{"compound": "the first intermediate in the aqueous cleavage of the Si-O bond of Si(OSiH3)(OH)2-OSiH3 (a cluster model of SiO2) by acid hydrolysis with H3O⁺", "system": "3 further explicit waters, etchant at 1 mol/L, associative path; at this point: adduct", "method": "ωB97M-V/SMD//B3LYP-D4", "Si-O Wiberg bond order (bond to the leaving group)": 0.61, "intrinsic atomic orbital charge on the central Si [e]": 1.89, "intrinsic atomic orbital charge on the leaving O [e]": -1.03}